Crystal, Space group, Method, Bulk modulus B_0 [GPa]
B6Hf2Ti, "P6/mmm, hexagonal", PET-OMat-S (machine-learned potential), 241
C4V3Zr, "Pm-3m, cubic", HSE, 298
BaCaPCl, R3m, PET-OMat-S+D3(BJ) (machine-learned potential), 33
Hg2Mg2NiRh, "C2, monoclinic", r²SCAN, 88